With r²SCAN+D3(BJ), we obtain for a substitutional vanadium impurity at the molybdenum site in Mo1 Nb1 Se4 (space group No. 187) (1 in 4) (remark: doubtful: the cells may differ in a second way, such as a distortion that only some of them made, so their differences needn't come from the stated change) a DOS within ~0.4 eV of EF of 0.475 states/eV per atom.

Calculations on TaMo (space group Cmmm) with PBE yield a DOS within ~0.4 eV of EF of 0.697 states/eV per atom.